{"formula": "Co2SSe", "sg": "P4mm", "xc": "rev-vdW-DF2", "density [g/cm³]": 5.811, "mean distance to the nearest neighbour [Å]": 2.203, "lattice constant a [Å]": 3.603, "lattice constant c [Å]": 5.039, "mean distance from the Co site to its 8 nearest neighbours [Å]": 2.394}
{"formula": "InAg3O2 (indium silver oxide)", "sg": "R-3m", "xc": "GGA-PBEsol", "density [g/cm³]": 7.130, "mean distance to the nearest neighbour [Å]": 2.111, "lattice constant a [Å]": 6.131, "lattice constant c [Å]": 10.10, "mean distance from the Ag site to its 2 nearest neighbours [Å]": 2.078}
{"formula": "GaAlS3 (gallium aluminum sulfide)", "sg": "Cm", "xc": "GGA-PBEsol", "density [g/cm³]": 3.406, "mean distance to the nearest neighbour [Å]": 2.292, "lattice constant a [Å]": 15.35, "lattice constant b [Å]": 3.607, "lattice constant c [Å]": 6.966, "β of the conventional cell [°]": 102.7}
{"formula": "ZnTe (zinc telluride)", "sg": "F-43m", "case": "(001) in-plane biaxial strain of -0.8%", "xc": "GGA-PBEsol", "density [g/cm³]": 5.776, "mean distance to the nearest neighbour [Å]": 2.622, "shortest distance from Zn to its first shell of neighbours [Å]": 2.622, "longest distance from Zn to its first shell of neighbours [Å]": 2.622, "strain normal to the (001) plane [%]": 0.896, "lab value": "unstrained ZnTe (F-43m): density = 5.636 g/cm³ (300 K)"}
{"formula": "Mo3Ir", "sg": "Pm-3n", "case": "+0.75% biaxial strain in the (110) plane", "xc": "r2SCAN meta-GGA", "density [g/cm³]": 12.86, "mean distance to the nearest neighbour [Å]": 2.561, "shortest distance from Ir to its first shell of neighbours [Å]": 2.769, "longest distance from Ir to its first shell of neighbours [Å]": 2.797, "strain normal to the (110) plane [%]": -0.728}
{"formula": "AlB3Sb4", "sg": "Amm2", "xc": "rVV10", "density [g/cm³]": 4.378, "mean distance to the nearest neighbour [Å]": 2.255, "lattice constant a [Å]": 3.904, "lattice constant b [Å]": 15.36, "lattice constant c [Å]": 13.83, "mean distance from the Sb site to its first shell of neighbours [Å]": 2.268}
{"formula": "Hg3S2Se", "sg": "P3m1", "xc": "r2SCAN meta-GGA", "density [g/cm³]": 7.585, "mean distance to the nearest neighbour [Å]": 2.581, "lattice constant a [Å]": 4.249, "lattice constant c [Å]": 10.43, "mean distance from the Hg site to its 4 nearest neighbours [Å]": 2.605}
{"formula": "TaC (tantalum carbide)", "sg": "P3m1", "xc": "GGA-PBE", "density [g/cm³]": 11.38, "mean distance to the nearest neighbour [Å]": 2.084, "lattice constant a [Å]": 3.460, "lattice constant c [Å]": 13.58, "mean distance from the Ta site to its 4 nearest neighbours [Å]": 2.093, "lab value": "TaC (NaCl type, Fm-3m): density = 14.5 g/cm³ (X-ray density)"}